| Compound | Case | Theory | Remark | XPS chemical shift ΔEb of the O 1s level relative to its mean in the defect-free film [eV] |
|---|---|---|---|---|
| amorphous InGaZnO4 | O atom (of a hydroxyl; neighbours Ga at 1.95 Å (which has 5 O), Zn at 2.03 Å (5 O), In at 2.26 Å (5 O); H at 1.009 Å; 1.01 Å from the defect) at an O vacancy holding two H (charge +2; as one H on metal and a hydroxyl; the missing O was bonded to 2 In, 1 Ga and 1 Zn; nearest metals Ga at 2.0 Å, In at 2.2 Å, Zn at 2.5 Å, In at 2.5 Å and Zn at 3.2 Å) | HSE06 ΔSCF on r²SCAN geometries | a learned potential made the glass; without the cell's charged background, about 0.2 eV higher per unit of positive charge | 1.37 |